DFT results

Within HSE06 hybrid DFT, Ga5Al3Sb4As4 in Amm2 (-1.5% uniaxial strain along [100]) is found to have a computed electronic band gap of 0.9 eV.

Within MACE-MPA-0 (machine-learned potential), AuFe4Ti in F-43m, #216 is found to have a lowest q = 0 optical phonon frequency ν_opt (minus sign if imaginary) of 107.3 1/cm.

CaMg2Zn3 in P4/mmm, #123 was studied in DFT (PBEsol), where its lowest q = 0 optical phonon frequency ν_opt (minus sign if imaginary) equals 88.01 1/cm.

Zn3CdSe4 in P-43m was studied in PET-OMAD-S+D3(BJ) (machine-learned potential), where its E_form equals -0.6 eV atom⁻¹.

AuBiK2 in Cmcm, #63 was studied in DFT-LDA, where its Debye temperature derived from elastic moduli equals 122.3 K.

AlBO4Zn in I-4, #82 (+1.6% biaxial strain parallel to (001)) was studied in DFT (PBEsol), where its average volume per atom equals 10 A^3/atom.

BaGe3SiSr3 in Pmm2, #25 was studied in r2SCAN meta-GGA, where its near-Fermi-level density of states (DOS, window half-width ≈ 0.2 eV) equals 0.279 states/eV per atom.

Within TASK, RbTaO3 in R-3 is found to have an electron band mass of 2.99 m_e.